Formula; Method; Shortest iridium-iridium bond from adsorbate to surface [Å]; Minimum adsorbate–surface H–Ir distance [Å]; Intra-adsorbate Ir–C bond length [Å]; Intra-adsorbate C–O bond length [Å]; Intra-adsorbate Ir–H bond length [Å]
IrH(CO)/Ir(111) adsorption system; rev-vdW-DF2; 2.54; 1.68; 1.84; 1.16; 1.92